MgVSiO4 (No. 62); r²SCAN; computed E_g: 2.25 eV
AgAuIn2Se4 (No. 7); HSE; computed E_g: 1.63 eV
LiNbO3 (Cmme); HSE; computed E_g: 4.88 eV; vs experimental value: LiNbO3 (R3c): optical gap = 3.79 eV
ZnGa2SiP4 (No. 121); r2SCAN+rVV10; computed E_g: 1.68 eV